Simulation summary

| compound | space group | method | net magnetic moment [μB per atom] |
|---|---|---|---|
| RuCuZn2 | P42/mmc | r²SCAN | 0.14 |